DFT-HSE06 run on zinc-blende SiGe (#216), point defect Cu(Si), an ordered alloy, charge 0, spin 1/2, about Cs symmetry, nucleus: Ge with 1 Cu at 2.33 Å and 3 Si at 2.38 to 2.41 Å, 3.85 Å from the atom with the most spin (remark: not the lowest state that a search found; not HSE06's ground state; probably depends on the cell's size; a mean over unlike nuclei or directions; sensitive to the k-mesh; rough, as it's sensitive to the k-mesh; the isotropic part lacks core polarization) finished: a_iso(⁷³Ge) = -28.1 MHz, ⁷³Ge axial hyperfine parameter b (defined by A∥ = a + 2b) = -4.89 MHz
DD-PBE0 on HSE06 geometries run on Ge-I, (Vac(Ge)–B(Ge)) defect complex, at the measured lattice, charge 0, spin 1/2, about Cs symmetry, nucleus: Ge with 3 Ge at 2.47 to 2.54 Å, 3.61 Å from the atom with the most spin, mean of 2 alike (remark: sensitive to the k-mesh; rough, as it's sensitive to the k-mesh; the isotropic part lacks core polarization) finished: a_iso(⁷³Ge) = -29.0 MHz, ⁷³Ge axial hyperfine parameter b (defined by A∥ = a + 2b) = -1.01 MHz